- NaBeAs [Pnma]: HSEsol net moment 0.00 μB/atom